At the PBEsol level, CrB-type nickel monoboride (under 9 GPa) shows a longest Ni–neighbour distance in the first coordination sphere of 2.127 angstrom and a relative volume variation of -2.944 %.